| Formula | Symmetry | Functional | Remark | Pugh's ductility index (B/G) | Longitudinal speed of sound [km s⁻¹] | Shear wave velocity [km s⁻¹] | Mean sound speed [km s⁻¹] | Debye temp. [K] | Amorphous limit of the lattice thermal conductivity [W/(m K)] |
|---|---|---|---|---|---|---|---|---|---|
| Sn2GaPd4Ca | R-3m | DFT (r2SCAN) | metallic, and in good metals electrons carry most of the heat | 3.00 | 3.59 | 1.73 | 1.94 | 217 | 0.55 |
| Au2MgScSi2 | P-6m2 | DFT (r2SCAN) | metallic, and in good metals electrons carry most of the heat | 1.88 | 4.82 | 2.69 | 2.99 | 343 | 0.84 |
| Nb2Cu3O8 | P-1 | DFT (r2SCAN) | - | 2.18 | 5.82 | 3.10 | 3.47 | 457 | 1.3 |
| Ga2La5Te2 | Cmce | r2SCAN+rVV10 | metallic, and in good metals electrons carry most of the heat | 2.37 | 3.54 | 1.84 | 2.06 | 195 | 0.41 |
| C11H10F2O2 | P-1 | r2SCAN+rVV10 | - | 2.70 | 3.44 | 1.71 | 1.92 | 272 | 0.87 |
| MoCaB3 | P21/m | DFT (r2SCAN) | metallic, and in good metals electrons carry most of the heat | 1.28 | 8.59 | 5.32 | 5.86 | 773 | 2.1 |
| SnPd6Mg5 | Cmmm | DFT (r2SCAN) | metallic, and in good metals electrons carry most of the heat | 3.67 | 4.46 | 1.99 | 2.25 | 265 | 0.74 |
| Co2As2O7 | Cm | r2SCAN+U | - | 2.84 | 5.74 | 2.81 | 3.16 | 412 | 1.2 |